First-principles data

## gas-phase ligand exchange Pt(MeCp)(CH3)3 + AlH3 → PtH(MeCp)(CH3)2 + AlH2(CH3)
transition-state theory with Eckart tunneling on PBE0-D3(BJ)//ωB97X-D3(BJ) results
remark: not checked against measurements
log10(k_∞/cm³ molecule⁻¹ s⁻¹) at 200 °C: -17.3

## amorphous Ga2O3, O atom (bonded to 2 Ga; to 3 Ga without the defect; 2.72 Å from the defect) at an O vacancy (charge 0; the missing O was bonded to 3 Ga; nearest metals Ga at 1.4 Å, Ga at 1.5 Å, Ga at 2.3 Å, Ga at 3.3 Å and Ga at 3.3 Å)
LAK on r2SCAN geometries results
remark: such values missed their lab check; a learned potential made the glass
C_Q (e²qQ/h) of ¹⁷O: 4.00 MHz

## adsorbate-free Ta(110), F atom (bonded to 3 Ta of the surface; one of 2 alike) of reacted WF6 (split into F4W (on Ta) and 2 × F (on Ta)), coverage 0.81 per nm²
r2SCAN on r2SCAN+rVV10 geometries results
remark: other products may be lower
atoms-in-molecules (AIM) charge on F in the ground state: -0.77 e
Bader atomic charge q(F) in the core-hole final state, hole charge counted: -0.09 e
adsorbate Bader electron gain in the core-hole state (overstates charge transfer): 0.40

## α-cristobalite SiO2(101) with 4.9 single silanols per nm², band of the O-H stretch of OH bonded to Si (one mode per cell) at the reacting site before the step O-Ru(C5H5)(CO)2* + H2O → O-Ru(OH)(CO)2* + CpH (earlier: RuCpEt(CO)2 binds at O-H and loses Et as C2H6), 1.6 nm² cell
rev-vdW-DF2 results
remark: not checked against measurements
IR intensity per cell with the field normal to the surface: 2.5 km/mol

## bare Ir(111), N atom (bonded to C and W) of intact adsorbed W(NtBu)2(NMe2)2, coverage 0.63 per nm²
r2SCAN on r2SCAN+rVV10 geometries results
atoms-in-molecules (AIM) charge on N in the ground state: -1.18 e

## substitutional W on Al sites at the RuAl(110)/TiN(111) interface (N-terminated TiN), one solute atom per 1.64 nm², matched at 13:21 surface cells, rotated by 11.3°, TiN strained by 1.7% and -1.2%
RPBE results
remark: the same calculation in r2SCAN missed its lab check; an idealized interface, with no sites tried inside the TiN
Rice-Wang change in work of separation per solute atom, solute on the RuAl fracture surface (negative if embrittling): -0.08 eV

## one additional B atom incorporated in an amorphous WSi2 matrix, in one cell, at the highest saddle of the easiest endless path, with nearby atoms Si 2.07, Si 2.10, Si 2.11, Si 2.16, W 2.18 Å away, without zero-point energy
DFT (r2SCAN) results
remark: not checked against measurements; for H in metallic glasses such barriers are mostly above the measured ones; a learned potential made the glass
permeation activation energy per atom, from α-rhombohedral B: 1.61 eV

## 4H-SiC(0001):H (1 H per top Si), etch step (*C)Si(OH)3 + H2O(g) → *CH + Si(OH)4(g) (H2O breaking the last Si-C back bond; once the site has reacted with 2 H2O), 0.98 nm² cell
r2SCAN+rVV10 results
remark: on the hexagonally stacked one of this polytype's two terraces
highest occupied level of the slab relative to the vacuum level before reaction: -5.64 eV
E_LUMO − E_vac of the slab before reaction: -2.83 eV
outward dipole moment of the cell at the TS relative to the unreacted surface: 0.00 e Å